Simulation summary

With PET-OMat-S (machine-learned potential), we obtain for VMnIrRh (Pmmm) (+1.5% (001) biaxial strain) an E(ε) − E(0) of 6.246 meV/atom and an average of the two in-plane principal stresses (tension taken as positive) of 4.864 GPa.
Calculations on Hf6CoSe2 (P-62m) (+0.8% strain applied along the [1-100] axis) with MACE-MPA-0 (machine-learned potential) yield an E(ε) − E(0) of 0.395 meV/atom and a uniaxial stress (tension positive) of 0.850 GPa.
Calculations on In6N2P3Sb (Pm) (-0.5% (010) biaxial strain) with PET-OMat-S (machine-learned potential) yield an E(ε) − E(0) of 0.429 meV/atom and an average of the two in-plane principal stresses (tension taken as positive) of -0.590 GPa.
With PET-OMat-S (machine-learned potential), we obtain for Ru4CoAu4 (I4/mmm) (-1.2% biaxial strain in the (100) plane) an E(ε) − E(0) of 3.523 meV/atom and an average of the two in-plane principal stresses (tension taken as positive) of -3.010 GPa.
With SevenNet-l3i5+D3(BJ) (machine-learned potential), we obtain for In2Al3P5 (R3m) (-1.5% biaxial strain in the (10-10) plane) an E(ε) − E(0) of 4.363 meV/atom and an average of the two in-plane principal stresses (tension taken as positive) of -2.127 GPa.
With PBEsol, we obtain for delafossite CuAlO2 (R-3m) (-2% strain applied along the [0001] axis) an E(ε) − E(0) of 7.046 meV/atom and a uniaxial stress (tension positive) of -10.90 GPa.
Calculations on Zr3Co2Cu (P4/mmm) (-0.5% biaxial strain in the (001) plane) with EAM (force field) yield an E(ε) − E(0) of 0.271 meV/atom and an average of the two in-plane principal stresses (tension taken as positive) of -0.447 GPa.
With MACE-MPA-0 (machine-learned potential), we obtain for Rb2MgMnF6 (P4/mmm) (+1% (001) biaxial strain) (remark: not the ground state) an E(ε) − E(0) of 1.065 meV/atom and an average of the two in-plane principal stresses (tension taken as positive) of 1.099 GPa.
Calculations on In4AlP4Sb (R3m) (+0.5% strain applied along the [0001] axis) with GFN1-xTB (tight binding) yield an E(ε) − E(0) of 0.182 meV/atom and a uniaxial stress (tension positive) of 0.423 GPa.
Calculations on B19 TiAu martensite (+1.5% strain applied along the [010] axis) with PET-OMat-S (machine-learned potential) yield an E(ε) − E(0) of 0.700 meV/atom and a uniaxial stress (tension positive) of 0.938 GPa.
With MACE-MPA-0 (machine-learned potential), we obtain for L12 Fe3Ga (Pm-3m) (-0.75% uniaxial strain along [111]) an E(ε) − E(0) of 0.511 meV/atom and a uniaxial stress (tension positive) of -1.796 GPa.
Calculations on orthorhombic KCNS (+1% strain applied along the [100] axis) with PET-OMAD-S (machine-learned potential) yield an E(ε) − E(0) of 0.119 meV/atom and a uniaxial stress (tension positive) of 0.187 GPa.
Calculations on TaAu5 (P4/mmm) (-1.5% strain applied along the [100] axis) with PET-OMat-S (machine-learned potential) yield an E(ε) − E(0) of 1.019 meV/atom and a uniaxial stress (tension positive) of -1.307 GPa.
Calculations on CdHg3S4 (R3m) (+2.4% uniaxial strain along [1-100]) with PBEsol yield an E(ε) − E(0) of 2.073 meV/atom and a uniaxial stress (tension positive) of 1.166 GPa.
With SevenNet-0 (machine-learned potential), we obtain for USb2 (P4/nmm) (+1.5% strain applied along the [100] axis) an E(ε) − E(0) of 0.427 meV/atom and a uniaxial stress (tension positive) of 0.340 GPa.
Calculations on W2MoSiC4 (P3m1) ((0001)-plane biaxial strain: -3%, cell clamped out of plane) with PET-OMat-S (machine-learned potential) yield an E(ε) − E(0) of 32.38 meV/atom and an average of the two in-plane principal stresses (tension taken as positive) of -15.14 GPa.
Calculations on NaLiGeTeO6 (R3) (+2% biaxial strain in the (0001) plane, other dimensions held) with r2SCAN yield an E(ε) − E(0) of 9.465 meV/atom and an average of the two in-plane principal stresses (tension taken as positive) of 6.891 GPa.
Calculations on Sc8Te3Se9 (C2) (+3% (010) biaxial strain) with r2SCAN yield an E(ε) − E(0) of 13.11 meV/atom and an average of the two in-plane principal stresses (tension taken as positive) of 2.670 GPa.
With PBEsol, we obtain for C40 CrSi2 (+0.5% strain applied along the [0001] axis) an E(ε) − E(0) of 0.327 meV/atom and a uniaxial stress (tension positive) of 1.897 GPa.
Calculations on Ti4RuFe3 (I4/mmm) (-0.75% biaxial strain in the (001) plane) with SevenNet-l3i5 (machine-learned potential) yield an E(ε) − E(0) of 1.478 meV/atom and an average of the two in-plane principal stresses (tension taken as positive) of -2.405 GPa.
Calculations on Co3Ni3Ge2Si4 (Pm) (shear strain of +3.38% between the [100] and [010] directions) with MACE-MPA-0 (machine-learned potential) yield an E(ε) − E(0) of 3.931 meV/atom and a shear stress component of 3.111 GPa.
With PBEsol, we obtain for Mg3Pd4Ga2 (P-3m1) (-1.2% (0001) biaxial strain) (remark: doubtful) an E(ε) − E(0) of 3.237 meV/atom.
Calculations on CdZn2SeTe2 (P3m1) (-0.75% strain applied along the [11-20] axis) with Stillinger-Weber (force field) yield an E(ε) − E(0) of 0.291 meV/atom and a uniaxial stress (tension positive) of -0.453 GPa.
With MACE-MPA-0 (machine-learned potential), we obtain for Lu3ScGe4 (Cm) (-2% biaxial strain in the (010) plane) an E(ε) − E(0) of 9.170 meV/atom and an average of the two in-plane principal stresses (tension taken as positive) of -3.629 GPa.
With PET-OMAD-S+D3(BJ) (machine-learned potential), we obtain for Bi2Ge2O7 (Fd-3m) (+2.4% axial strain along [001] at fixed cross-section) an E(ε) − E(0) of 6.055 meV/atom and a uniaxial stress (tension positive) of 6.768 GPa.
Calculations on CdSnAsSb (Cc) (-2% strain applied along the [001] axis) with PBEsol yield an E(ε) − E(0) of 2.362 meV/atom and a uniaxial stress (tension positive) of -1.169 GPa.
With PET-OMat-S (machine-learned potential), we obtain for InYAl2N4 (P3m1) (+1.5% (0001) biaxial strain) an E(ε) − E(0) of 4.250 meV/atom and an average of the two in-plane principal stresses (tension taken as positive) of 3.170 GPa.
With GFN1-xTB (tight binding), we obtain for ramsdellite TiO2 (Pnma) (+1% (100) biaxial strain) an E(ε) − E(0) of 1.397 meV/atom and an average of the two in-plane principal stresses (tension taken as positive) of 2.252 GPa.
With SevenNet-l3i5 (machine-learned potential), we obtain for CsUTiTe5 (Pmma) (+0.8% (001) biaxial strain) an E(ε) − E(0) of 0.474 meV/atom and an average of the two in-plane principal stresses (tension taken as positive) of 0.264 GPa.
With r2SCAN, we obtain for Cu7Ag2 (P-31m) (shear strain of +3% between the [0001] and [1-100] directions) an E(ε) − E(0) of 1.727 meV/atom and a shear stress component of 1.409 GPa.
Calculations on TiAu4 (I4/m) (-2% (001) biaxial strain) with PBEsol yield an E(ε) − E(0) of 4.282 meV/atom and an average of the two in-plane principal stresses (tension taken as positive) of -2.138 GPa.
With PET-MAD-S 1.6 (machine-learned potential), we obtain for Ti6ZnSn (P4/mmm) (-0.75% (001) biaxial strain) an E(ε) − E(0) of 0.403 meV/atom and an average of the two in-plane principal stresses (tension taken as positive) of -0.475 GPa.